Relaxed structures from a DFT study of an O vacancy holding one H in amorphous In-Si oxide (In:Si = 14:1)

They can include metastable forms and reference structures, such as a clean host or a free molecule. Learned potentials proposed many of the starting structures, and made any amorphous part.

A periodic cell (HIn56O91Si4, charge +1), relaxed in r2SCAN:
152
Lattice="12.5592 0 0 0 12.5592 0 0 0 12.5592" pbc="T T T"
O 4.788 1.042 0.235
O 6.285 4.447 0.178
O 7.6 1.946 0.37
In 8.482 4.16 0.394
In 11.347 6.438 0.37
In 8.99 0.206 0.513
O 7.493 9.228 0.502
In 5.343 8.901 0.577
O 10.197 8.183 0.679
O 6.124 6.952 0.975
O 3.307 8.429 0.987
In 8.269 7.319 1.186
In 1.567 4.091 1.311
H 11.844 2.543 1.411
O 9.458 10.855 1.401
O 9.611 5.658 1.506
O 0.103 11.408 1.497
O 6.899 12.188 1.475
O 2.139 1.897 1.615
O 3.199 5.515 1.605
In 1.922 9.834 1.626
In 11.238 9.838 1.606
In 4.773 11.991 1.795
O 0.21 5.932 1.897
In 5.474 5.222 1.995
O 2.731 11.665 2.204
O 8.847 3.342 2.393
O 0.3 8.611 2.364
In 7.61 10.261 2.412
In 7.237 1.824 2.531
O 5.44 9.95 2.515
In 0.945 0.4 2.613
O 9.286 0.834 2.577
O 5.389 3.215 2.746
In 10.734 2.397 2.904
Si 0.007 7.107 3.001
O 8.187 8.236 3.184
In 3.514 2.304 3.399
O 1.935 3.962 3.422
O 7.172 5.238 3.483
O 4.95 6.62 3.52
O 11.059 7.14 3.543
O 4.702 0.462 3.599
In 9.358 5.06 3.637
In 3.027 5.813 3.839
O 11.842 0.858 3.905
O 2.74 9.488 3.883
In 4.662 8.698 4.035
O 10.903 10.348 3.997
O 11.232 4.079 4.054
O 1.063 6.721 4.211
In 9.72 12.174 4.182
O 7.939 11.128 4.262
O 2.116 0.922 4.393
In 3.044 11.563 4.366
O 0.846 11.212 4.536
In 9.799 8.38 4.613
O 7.128 1.772 4.652
In 6.966 6.876 4.776
In 6.373 3.79 5.007
In 0.508 4.488 5.016
Si 12.113 10.455 5.111
O 4.45 2.748 5.295
O 9.044 6.516 5.287
O 3.518 7.423 5.387
O 6.227 8.699 5.404
O 8.565 3.958 5.499
In 1.766 8.41 5.499
In 5.539 0.725 5.63
O 12.374 8.978 5.73
In 0.495 0.706 5.815
O 2.599 4.887 5.833
O 4.517 11.329 5.801
O 9.855 0.697 5.907
O 0.917 2.744 6.148
In 7.29 10.351 6.137
O 5.982 5.576 6.27
O 9.263 9.46 6.262
O 11.766 11.381 6.444
In 8.478 2.093 6.512
In 9.763 5.162 6.843
O 12.036 5.178 6.841
In 3.037 2.991 6.87
In 3.958 6.092 6.918
O 6.985 12.305 6.918
O 6.614 2.875 7.246
O 2.361 9.646 7.332
O 1.775 12.255 7.387
O 4.234 1.136 7.453
O 10.195 3.161 7.619
O 1.73 7.243 7.606
In 3.768 11.613 7.729
In 10.467 0.148 7.829
In 12.317 3.258 7.909
O 12.226 1.137 7.973
In 0.491 10.544 7.979
O 10.218 6.969 8.05
In 12.334 6.795 8.234
O 4.157 7.751 8.225
O 4.218 4.443 8.255
In 6.478 4.79 8.293
In 9.725 9.09 8.264
O 7.283 9.798 8.257
Si 2.667 8.374 8.37
O 8.771 1.164 8.635
O 8.576 4.921 8.641
O 1.861 2.854 8.726
O 9.74 11.097 8.797
In 5.531 1.927 8.885
O 12.053 8.856 8.852
In 7.738 11.821 8.998
In 5.84 8.657 9.194
O 4.481 10.384 9.188
In 1.343 0.779 9.304
O 6.628 6.607 9.383
In 9.046 3.039 9.541
O 0.828 5.52 9.724
O 0.36 11.451 9.803
O 6.153 0.25 9.915
O 11.744 3.52 9.939
In 8.976 6.515 9.949
O 2.227 8.799 9.866
O 6.881 3.263 9.993
In 2.937 4.261 10.069
O 9.038 8.562 10.17
O 2.999 0.067 10.402
O 4.271 2.603 10.497
Si 12.176 4.94 10.642
O 11 6.081 10.724
In 0.297 8.996 10.874
In 3.266 10.589 10.873
O 3.867 5.854 11.104
O 5.317 8.314 11.146
O 8.187 11.597 11.339
O 0.744 1.24 11.429
In 5.975 6.274 11.43
O 9.656 3.266 11.511
In 5.892 2.665 11.836
O 8.154 6.095 11.822
In 9.194 9.761 11.838
In 11.581 2.441 11.885
O 11.335 10.081 11.89
In 12.479 11.865 11.89
In 6.223 12.142 11.85
In 2.86 1.572 11.989
O 2.271 3.601 11.984
O 0.642 7.336 12.085
O 1.579 10.322 12.087
O 10.787 0.563 12.174
O 12.328 4.504 12.239
O 4.704 10.852 12.437
In 2.645 6.802 12.473

A periodic cell (HIn56O91Si4, charge +1), relaxed in HSE06:
152
Lattice="12.5592 0 0 0 12.5592 0 0 0 12.5592" pbc="T T T"
O 4.796 1.025 0.215
O 6.297 4.44 0.186
O 7.596 1.935 0.397
In 8.49 4.17 0.386
In 11.345 6.436 0.38
In 8.985 0.191 0.541
O 7.504 9.216 0.502
In 5.348 8.898 0.567
O 10.205 8.182 0.675
O 6.123 6.945 0.981
O 3.304 8.443 0.951
In 8.272 7.323 1.182
In 1.588 4.076 1.309
H 11.844 2.542 1.419
O 9.466 10.846 1.424
O 9.59 5.665 1.516
O 0.113 11.414 1.486
O 6.901 12.155 1.46
O 2.144 1.892 1.619
O 3.181 5.518 1.6
In 1.928 9.845 1.595
In 11.248 9.843 1.587
In 4.787 11.986 1.784
O 0.2 5.954 1.892
In 5.474 5.215 2
O 2.744 11.656 2.189
O 0.314 8.631 2.336
O 8.86 3.345 2.384
In 7.61 10.246 2.409
In 7.245 1.868 2.542
O 5.445 9.93 2.499
In 0.949 0.399 2.61
O 9.278 0.84 2.603
O 5.369 3.205 2.717
In 10.744 2.389 2.905
Si 0.017 7.134 2.99
O 8.188 8.222 3.177
In 3.525 2.293 3.4
O 1.933 3.963 3.419
O 7.145 5.208 3.522
O 4.926 6.599 3.515
O 11.08 7.19 3.542
O 4.707 0.453 3.586
In 9.341 5.036 3.644
In 3.011 5.808 3.839
O 11.866 0.874 3.906
O 2.765 9.495 3.884
O 11.228 4.076 4.045
In 4.666 8.673 4.012
O 10.905 10.367 4.028
O 1.077 6.743 4.189
In 9.703 12.165 4.189
O 7.962 11.075 4.267
In 3.051 11.562 4.343
O 2.126 0.916 4.377
In 9.787 8.38 4.6
O 0.856 11.224 4.556
O 7.112 1.788 4.655
In 6.971 6.859 4.789
In 0.505 4.465 5.01
In 6.367 3.788 5.056
Si 12.123 10.465 5.126
O 4.45 2.742 5.298
O 9.052 6.502 5.269
O 3.515 7.423 5.384
O 6.231 8.685 5.372
O 8.569 3.962 5.516
In 1.78 8.429 5.483
In 5.539 0.716 5.625
O 12.399 8.99 5.728
In 0.523 0.708 5.812
O 2.604 4.888 5.829
O 4.484 11.366 5.802
O 9.832 0.689 5.905
In 7.301 10.314 6.143
O 0.933 2.743 6.157
O 5.976 5.579 6.286
O 9.246 9.393 6.282
In 8.492 2.109 6.516
O 11.784 11.382 6.464
O 12.041 5.164 6.829
In 3.047 3.005 6.881
In 9.765 5.17 6.854
In 3.948 6.103 6.916
O 6.972 12.269 6.893
O 6.628 2.886 7.262
O 2.345 9.656 7.319
O 1.777 12.274 7.414
O 4.256 1.15 7.466
O 10.192 3.182 7.633
O 1.732 7.255 7.604
In 3.763 11.634 7.723
In 10.471 0.155 7.818
In 12.317 3.265 7.912
O 12.219 1.154 7.958
In 0.504 10.557 7.994
O 10.248 6.953 8.064
In 12.352 6.791 8.215
O 4.144 7.765 8.218
O 4.211 4.46 8.255
In 6.472 4.795 8.307
In 9.776 9.082 8.269
O 7.235 9.801 8.263
Si 2.657 8.395 8.36
O 8.776 1.17 8.616
O 8.568 4.936 8.648
O 1.866 2.867 8.734
O 9.712 11.099 8.739
In 5.551 1.918 8.898
O 12.062 8.863 8.852
In 7.73 11.816 8.958
In 5.812 8.658 9.197
O 4.439 10.394 9.18
In 1.324 0.798 9.312
O 6.605 6.599 9.395
In 9.031 3.044 9.535
O 0.77 5.537 9.713
O 2.21 8.828 9.848
O 0.317 11.494 9.79
O 6.181 0.24 9.917
O 11.735 3.517 9.942
O 6.885 3.252 9.999
In 8.97 6.519 9.96
In 2.968 4.243 10.085
O 9.068 8.561 10.159
O 2.967 0.085 10.419
O 4.3 2.601 10.504
Si 12.149 4.937 10.651
O 10.956 6.05 10.783
In 0.298 8.99 10.878
In 3.257 10.618 10.872
O 3.861 5.849 11.121
O 5.343 8.307 11.147
O 0.727 1.245 11.435
In 5.971 6.275 11.439
O 8.205 11.588 11.359
O 9.639 3.254 11.504
O 8.141 6.1 11.822
In 9.195 9.753 11.835
In 6.243 12.125 11.847
In 11.565 2.438 11.879
In 5.905 2.657 11.853
O 11.336 10.082 11.883
In 12.462 11.874 11.882
In 2.863 1.567 11.993
O 2.29 3.584 11.987
O 0.645 7.33 12.069
O 1.569 10.332 12.065
O 10.782 0.572 12.219
O 12.336 4.485 12.239
O 4.715 10.848 12.417
In 2.637 6.8 12.481

A periodic cell (HIn56O91Si4, charge -1), relaxed in r2SCAN:
152
Lattice="12.5592 0 0 0 12.5592 0 0 0 12.5592" pbc="T T T"
O 4.787 1.024 0.198
O 6.298 4.437 0.183
O 7.593 1.898 0.256
In 8.422 4.091 0.395
In 9.019 0.222 0.489
O 7.431 9.307 0.54
In 5.348 8.91 0.62
O 10.092 8.266 0.666
O 6.175 6.946 0.976
O 3.317 8.476 0.988
In 8.304 7.392 1.206
In 1.831 4.074 1.275
In 11.242 4.917 1.401
O 9.451 10.912 1.415
In 1.891 9.885 1.54
O 0.083 11.351 1.468
O 6.852 12.252 1.544
H 12.23 1.611 1.556
O 2.313 1.93 1.58
O 3.343 5.548 1.602
In 11.198 9.787 1.579
O 9.299 5.642 1.757
In 4.722 11.988 1.796
O 0.388 5.952 1.881
In 5.513 5.21 2.025
O 2.671 11.706 2.168
O 0.344 8.648 2.289
O 8.663 3.261 2.41
In 7.614 10.315 2.446
In 0.844 0.496 2.49
In 7.149 1.754 2.53
O 5.426 9.997 2.549
O 9.296 0.83 2.55
O 5.351 3.136 2.621
In 10.774 2.356 2.715
Si 0.065 7.163 2.913
O 8.142 8.274 3.246
In 3.517 2.292 3.374
O 1.99 4.012 3.408
O 11.111 7.158 3.429
O 4.969 6.743 3.502
O 4.653 0.441 3.61
O 6.997 5.14 3.651
In 9.141 4.857 3.771
In 3.064 5.878 3.836
O 11.238 4.146 3.903
O 2.689 9.517 3.868
O 11.718 0.841 4.018
O 10.871 10.35 4.048
In 4.631 8.799 4.098
O 1.09 6.77 4.166
In 9.759 12.219 4.202
O 2.007 0.943 4.301
O 7.912 11.23 4.277
In 2.919 11.587 4.343
In 9.84 8.307 4.591
O 7.087 1.75 4.694
O 0.783 11.205 4.725
In 6.917 6.92 4.783
In 0.502 4.549 4.972
In 6.33 3.747 5.163
Si 12.032 10.406 5.219
O 4.419 2.749 5.277
O 9.011 6.463 5.255
O 3.499 7.469 5.411
In 1.714 8.436 5.474
O 6.189 8.733 5.465
In 5.51 0.651 5.602
O 8.556 3.889 5.593
O 12.282 8.87 5.677
In 0.429 0.727 5.788
O 2.605 4.929 5.818
O 4.421 11.303 5.759
O 9.771 0.529 6.057
O 0.913 2.802 6.081
In 7.324 10.362 6.127
O 9.22 9.395 6.222
O 5.978 5.615 6.332
In 8.478 2.002 6.574
O 11.676 11.219 6.605
In 3.01 3.003 6.833
O 12.005 5.216 6.827
In 9.726 5.183 6.888
In 3.948 6.112 6.927
O 6.909 12.28 6.959
O 6.63 2.893 7.279
O 2.331 9.654 7.27
O 4.238 1.117 7.405
O 1.749 12.246 7.415
O 1.632 7.275 7.591
O 10.175 3.193 7.669
In 3.736 11.603 7.715
O 12.207 1.208 7.801
In 12.316 3.309 7.867
In 10.54 0.075 7.986
O 10.132 7.034 7.957
In 0.494 10.526 8.104
O 4.227 4.429 8.221
In 12.243 6.828 8.271
O 4.077 7.741 8.261
Si 2.594 8.39 8.326
In 9.599 9.086 8.254
O 7.274 9.766 8.254
In 6.463 4.826 8.354
O 8.785 1.144 8.689
O 1.886 2.812 8.659
O 8.565 4.968 8.698
In 5.526 1.9 8.852
O 12.016 8.87 8.935
O 9.647 11.058 8.853
In 7.692 11.806 9.011
In 1.308 0.829 9.248
In 5.807 8.64 9.2
O 4.516 10.389 9.158
O 6.588 6.644 9.389
In 8.996 3.051 9.541
O 1.169 5.42 9.709
O 12.538 11.759 9.665
O 2.138 8.946 9.77
O 6.137 0.25 9.934
O 11.923 3.578 9.918
O 6.844 3.279 9.987
In 2.987 4.261 10.03
In 9.182 6.486 10.025
O 11.335 6.172 10.231
O 8.993 8.523 10.187
O 2.927 12.547 10.336
O 4.262 2.538 10.438
Si 12.435 5.023 10.608
In 3.304 10.537 10.86
In 0.239 8.78 10.983
O 4.045 5.75 11.123
O 5.232 8.328 11.169
O 0.773 1.237 11.435
In 6.073 6.295 11.44
O 8.182 11.58 11.363
O 9.698 3.395 11.454
In 11.612 2.477 11.758
In 5.839 2.682 11.823
O 8.232 6.056 11.824
O 11.346 10.057 11.844
In 12.442 11.852 11.826
In 2.871 1.516 11.937
O 2.385 3.568 11.944
O 0.897 7.129 11.914
In 9.19 9.729 11.855
In 6.249 12.173 11.889
O 1.542 10.324 11.991
O 10.769 0.62 12.063
O 12.44 4.486 12.176
In 2.834 6.82 12.401
O 4.707 10.868 12.439

A periodic cell (HIn56O91Si4, charge -1), relaxed in HSE06:
152
Lattice="12.5592 0 0 0 12.5592 0 0 0 12.5592" pbc="T T T"
O 4.797 1.027 0.186
O 6.311 4.431 0.188
O 7.588 1.874 0.254
In 8.43 4.087 0.384
In 9.036 0.212 0.525
In 5.37 8.917 0.599
O 7.451 9.305 0.552
O 10.074 8.291 0.658
O 6.192 6.943 0.978
O 3.341 8.489 0.97
In 8.317 7.383 1.207
In 1.87 4.049 1.298
In 11.261 4.872 1.41
In 1.898 9.878 1.516
O 9.473 10.927 1.489
O 0.104 11.337 1.474
H 12.277 1.591 1.565
O 2.35 1.928 1.589
O 3.336 5.546 1.61
In 11.21 9.786 1.556
O 6.853 12.259 1.569
O 9.333 5.634 1.738
In 4.732 11.983 1.79
O 0.368 5.944 1.888
In 5.514 5.213 2.022
O 2.688 11.683 2.164
O 0.352 8.644 2.268
O 8.629 3.278 2.39
In 7.616 10.303 2.447
In 0.858 0.488 2.485
In 7.143 1.771 2.53
O 5.432 9.984 2.534
O 9.305 0.868 2.566
O 5.343 3.147 2.63
In 10.799 2.36 2.727
Si 0.064 7.168 2.908
O 8.144 8.256 3.237
In 3.529 2.278 3.384
O 1.986 4.009 3.419
O 11.119 7.191 3.435
O 4.944 6.713 3.504
O 4.654 0.436 3.605
O 6.985 5.144 3.662
In 9.126 4.847 3.757
In 3.046 5.864 3.847
O 2.699 9.515 3.881
O 11.726 0.835 4.021
O 11.217 4.133 3.959
In 4.622 8.762 4.051
O 10.881 10.346 4.081
O 1.092 6.775 4.156
In 9.769 12.204 4.17
O 2.008 0.927 4.283
O 7.939 11.198 4.269
In 2.918 11.578 4.328
In 9.824 8.307 4.578
O 7.057 1.765 4.696
In 6.918 6.907 4.792
O 0.789 11.213 4.779
In 0.493 4.541 4.983
In 6.311 3.751 5.168
O 9.009 6.456 5.24
Si 12.037 10.4 5.244
O 4.402 2.749 5.289
O 3.49 7.459 5.408
O 6.178 8.726 5.415
In 1.726 8.441 5.476
In 5.497 0.656 5.607
O 8.538 3.91 5.593
O 12.309 8.87 5.692
In 0.447 0.728 5.778
O 2.596 4.931 5.827
O 4.388 11.34 5.761
O 9.726 0.54 6.012
O 0.915 2.798 6.085
In 7.311 10.338 6.1
O 9.182 9.355 6.216
O 5.959 5.611 6.331
In 8.477 2.037 6.549
O 11.653 11.189 6.631
O 12.002 5.207 6.846
In 3.008 3.018 6.851
In 9.725 5.196 6.884
In 3.933 6.12 6.931
O 6.875 12.229 6.937
O 6.624 2.899 7.285
O 2.304 9.653 7.279
O 4.254 1.122 7.423
O 1.747 12.252 7.439
O 1.631 7.271 7.626
O 10.16 3.206 7.659
In 3.724 11.611 7.706
O 12.184 1.183 7.778
In 10.496 0.078 7.911
In 12.298 3.284 7.851
O 10.131 7.051 7.946
In 0.484 10.537 8.113
O 4.207 4.447 8.228
O 4.071 7.761 8.243
In 9.544 9.086 8.245
O 7.255 9.75 8.25
In 6.456 4.827 8.347
In 12.232 6.844 8.267
Si 2.586 8.401 8.337
O 8.768 1.155 8.643
O 1.881 2.799 8.657
O 8.561 4.981 8.691
O 9.614 11.07 8.805
In 5.523 1.903 8.869
O 12.053 8.869 8.957
In 7.668 11.811 8.96
In 5.786 8.638 9.195
O 4.508 10.413 9.152
In 1.3 0.832 9.257
O 6.546 6.628 9.382
In 8.975 3.052 9.519
O 1.179 5.395 9.744
O 0.024 11.748 9.694
O 2.175 8.963 9.787
O 6.177 0.265 9.947
O 11.921 3.541 9.897
O 6.843 3.278 9.979
In 9.196 6.482 10.024
In 2.99 4.273 10.051
O 11.333 6.132 10.18
O 9.016 8.515 10.184
O 2.931 0.03 10.353
O 4.275 2.567 10.452
Si 12.419 4.984 10.58
In 3.315 10.593 10.856
In 0.277 8.823 10.979
O 4.041 5.759 11.159
O 5.3 8.324 11.167
O 0.768 1.245 11.443
O 9.677 3.367 11.431
In 6.077 6.296 11.44
O 8.21 11.579 11.41
In 11.601 2.473 11.75
In 5.855 2.684 11.825
O 8.235 6.047 11.808
In 9.193 9.724 11.849
In 12.448 11.866 11.841
In 2.877 1.532 11.939
O 0.91 7.193 11.939
O 11.356 10.07 11.852
In 6.286 12.196 11.905
O 2.363 3.567 11.954
O 1.565 10.358 11.988
O 10.787 0.63 12.127
O 12.388 4.483 12.149
In 2.822 6.824 12.42
O 4.744 10.88 12.419

A periodic cell (HIn56O91Si4, charge +1), relaxed in r2SCAN:
152
Lattice="12.5592 0 0 0 12.5592 0 0 0 12.5592" pbc="T T T"
O 4.761 1.01 0.215
O 6.269 4.457 0.181
O 7.526 1.975 0.433
In 8.487 4.176 0.387
In 11.359 6.454 0.391
In 8.759 0.197 0.546
O 7.505 9.217 0.499
In 5.363 8.889 0.591
O 10.225 8.214 0.678
H 11.133 0.162 0.757
O 6.149 6.949 0.99
O 3.344 8.367 1.005
In 8.295 7.329 1.188
In 1.56 4.09 1.342
O 9.445 10.865 1.378
O 12.511 11.599 1.43
O 6.845 12.086 1.386
O 9.63 5.683 1.514
O 2.165 1.908 1.628
O 3.21 5.491 1.62
In 11.253 9.881 1.593
In 2.011 9.777 1.672
In 4.754 12.001 1.794
O 0.251 5.986 1.905
In 5.483 5.232 2.014
O 2.688 11.666 2.191
O 8.86 3.392 2.376
O 0.323 8.668 2.357
In 7.61 10.254 2.421
O 9.253 0.891 2.531
O 5.431 9.949 2.526
In 0.922 0.439 2.627
In 7.267 1.966 2.596
In 10.89 2.474 2.602
O 5.381 3.226 2.753
Si 0.037 7.157 3.005
O 8.186 8.239 3.188
In 3.517 2.319 3.411
O 1.94 3.972 3.45
O 7.166 5.222 3.521
O 4.954 6.631 3.537
O 11.094 7.199 3.543
O 4.681 0.461 3.603
In 9.374 5.033 3.66
O 11.796 0.894 3.911
In 3.036 5.82 3.862
O 2.761 9.494 3.888
O 11.258 4.073 3.989
O 10.904 10.367 3.973
In 4.687 8.711 4.069
In 9.759 12.269 4.137
O 1.092 6.769 4.213
O 7.99 11.158 4.244
O 2.098 0.948 4.402
In 3.025 11.585 4.365
O 0.842 11.224 4.457
In 9.803 8.405 4.601
O 7.118 1.8 4.692
In 6.988 6.881 4.788
In 0.486 4.482 5.013
In 6.364 3.814 5.078
Si 12.12 10.486 5.076
O 4.447 2.756 5.311
O 9.071 6.527 5.279
O 3.545 7.444 5.42
O 6.267 8.715 5.414
O 8.565 3.978 5.53
In 1.785 8.419 5.512
In 5.531 0.727 5.635
In 0.461 0.75 5.81
O 12.408 9.036 5.75
O 4.504 11.333 5.793
O 9.811 0.674 5.935
O 2.603 4.905 5.852
In 7.337 10.378 6.119
O 0.915 2.77 6.18
O 6 5.602 6.313
O 9.291 9.473 6.266
O 11.789 11.428 6.406
In 8.491 2.113 6.534
O 12.024 5.187 6.836
In 3.028 3.001 6.879
In 9.759 5.176 6.864
In 3.971 6.095 6.941
O 6.971 12.306 6.921
O 6.618 2.895 7.264
O 2.382 9.65 7.347
O 1.778 12.26 7.375
O 4.226 1.142 7.466
O 10.204 3.168 7.628
O 1.731 7.252 7.615
In 3.772 11.609 7.722
In 10.47 0.151 7.83
In 0.489 10.533 7.93
O 12.223 1.152 7.978
In 12.315 3.28 7.957
O 10.205 6.98 8.059
In 12.327 6.795 8.223
O 4.223 4.436 8.273
In 6.497 4.789 8.336
O 4.162 7.75 8.256
In 9.713 9.1 8.272
O 7.297 9.803 8.254
Si 2.671 8.373 8.383
O 8.782 1.173 8.66
O 1.855 2.855 8.748
O 8.596 4.909 8.682
O 12.054 8.857 8.84
O 9.753 11.106 8.813
In 5.532 1.946 8.891
In 7.739 11.833 8.987
In 5.853 8.667 9.2
O 4.476 10.396 9.204
In 1.341 0.79 9.287
O 6.645 6.617 9.4
In 9.111 3.037 9.581
O 0.782 5.494 9.695
O 0.393 11.44 9.757
O 6.11 0.226 9.868
O 2.217 8.792 9.878
O 6.891 3.25 10.023
O 11.683 3.502 9.99
In 8.975 6.533 9.958
In 2.935 4.251 10.083
O 9.042 8.58 10.187
O 2.91 0.041 10.494
O 4.253 2.584 10.507
Si 12.141 4.929 10.645
O 10.976 6.083 10.738
In 0.271 8.939 10.866
In 3.234 10.545 10.875
O 3.868 5.845 11.106
O 5.327 8.315 11.151
O 8.143 11.615 11.315
O 0.644 1.248 11.449
In 5.977 6.274 11.444
O 9.649 3.113 11.591
O 8.163 6.078 11.828
In 9.2 9.794 11.845
In 0.066 11.804 11.814
In 6.117 12.082 11.778
In 5.861 2.666 11.859
O 11.355 10.107 11.856
In 2.822 1.574 12.018
O 2.241 3.597 11.991
O 0.653 7.317 12.079
O 1.573 10.254 12.139
In 11.603 2.494 12.188
O 12.346 4.572 12.253
O 10.761 0.437 12.447
In 2.642 6.761 12.489
O 4.636 10.809 12.451

A periodic cell (HIn56O91Si4, charge +1), relaxed in HSE06:
152
Lattice="12.5592 0 0 0 12.5592 0 0 0 12.5592" pbc="T T T"
O 4.769 0.987 0.196
O 6.285 4.447 0.188
In 8.496 4.192 0.382
In 11.359 6.45 0.4
O 7.521 1.95 0.463
O 7.516 9.199 0.499
In 8.752 0.178 0.581
In 5.37 8.883 0.579
O 10.234 8.213 0.675
H 11.136 0.163 0.751
O 6.147 6.939 0.998
O 3.345 8.373 0.966
In 8.3 7.331 1.185
In 1.579 4.072 1.334
O 9.447 10.852 1.397
O 12.495 11.624 1.417
O 6.839 12.026 1.356
O 9.615 5.693 1.525
O 2.166 1.901 1.633
O 3.187 5.491 1.611
In 2.03 9.775 1.647
In 11.261 9.889 1.57
In 4.765 11.993 1.778
O 0.24 6.012 1.901
In 5.478 5.222 2.017
O 2.696 11.655 2.173
O 0.337 8.695 2.326
O 8.864 3.405 2.367
In 7.609 10.232 2.422
O 5.434 9.923 2.511
In 0.919 0.436 2.624
O 9.232 0.897 2.561
In 7.272 2.023 2.613
In 10.891 2.468 2.606
O 5.354 3.212 2.709
Si 0.048 7.191 2.993
O 8.189 8.223 3.183
In 3.525 2.305 3.41
O 1.931 3.973 3.445
O 4.923 6.602 3.532
O 11.118 7.256 3.547
O 4.684 0.448 3.586
O 7.134 5.19 3.565
In 9.359 5.015 3.67
O 11.811 0.904 3.917
In 3.015 5.812 3.862
O 2.786 9.499 3.88
O 11.251 4.071 3.982
In 4.69 8.678 4.043
O 10.908 10.386 4.003
In 9.749 12.263 4.145
O 1.114 6.804 4.186
O 8.014 11.108 4.248
In 3.032 11.584 4.338
O 2.104 0.941 4.384
O 0.855 11.232 4.466
In 9.792 8.409 4.59
O 7.099 1.823 4.699
In 6.997 6.864 4.805
In 0.479 4.451 5.008
In 6.357 3.815 5.136
Si 12.133 10.499 5.087
O 4.446 2.753 5.31
O 9.08 6.515 5.263
O 3.544 7.449 5.421
O 6.272 8.702 5.378
O 8.572 3.985 5.55
In 1.802 8.441 5.495
In 5.532 0.719 5.63
In 0.487 0.752 5.809
O 2.61 4.908 5.847
O 12.436 9.054 5.755
O 4.468 11.375 5.795
O 9.787 0.668 5.937
In 7.346 10.345 6.125
O 0.933 2.768 6.191
O 5.996 5.608 6.334
O 9.272 9.409 6.284
O 11.813 11.439 6.418
In 8.507 2.132 6.54
O 12.031 5.174 6.822
In 3.041 3.015 6.891
In 9.764 5.184 6.876
In 3.961 6.108 6.941
O 6.955 12.269 6.9
O 6.633 2.908 7.281
O 2.369 9.664 7.334
O 1.78 12.284 7.405
O 4.251 1.16 7.478
O 10.201 3.188 7.643
O 1.734 7.267 7.614
In 3.766 11.636 7.719
In 10.473 0.164 7.822
In 0.5 10.548 7.944
O 12.215 1.173 7.965
In 12.315 3.291 7.963
O 10.237 6.965 8.073
In 12.345 6.794 8.202
O 4.218 4.453 8.272
O 4.15 7.766 8.251
In 9.758 9.09 8.277
O 7.258 9.801 8.261
In 6.495 4.793 8.355
Si 2.664 8.398 8.373
O 8.784 1.178 8.646
O 8.592 4.923 8.693
O 1.862 2.868 8.757
O 12.065 8.864 8.841
O 9.73 11.107 8.751
In 5.558 1.934 8.904
In 7.737 11.825 8.956
In 5.83 8.667 9.203
O 4.437 10.408 9.196
In 1.314 0.814 9.298
O 6.627 6.607 9.413
In 9.101 3.04 9.581
O 0.721 5.515 9.682
O 0.344 11.484 9.743
O 6.138 0.214 9.872
O 2.204 8.827 9.861
O 6.9 3.237 10.03
O 11.676 3.502 9.992
In 8.972 6.535 9.973
In 2.977 4.224 10.099
O 9.075 8.576 10.177
O 2.871 0.058 10.508
O 4.29 2.577 10.514
Si 12.117 4.927 10.654
O 10.932 6.049 10.801
In 0.273 8.936 10.869
In 3.222 10.574 10.872
O 3.865 5.837 11.121
O 5.356 8.305 11.152
O 8.159 11.6 11.327
O 0.621 1.251 11.461
In 5.976 6.271 11.455
O 9.639 3.124 11.587
O 8.15 6.086 11.832
In 9.2 9.785 11.844
O 11.355 10.105 11.849
In 0.048 11.812 11.803
In 6.14 12.056 11.773
In 5.88 2.652 11.877
In 2.827 1.563 12.027
O 2.27 3.574 11.993
O 0.657 7.312 12.062
O 1.562 10.269 12.124
In 11.586 2.492 12.197
O 12.366 4.558 12.253
O 4.643 10.8 12.427
O 10.738 0.44 12.459
In 2.633 6.755 12.491
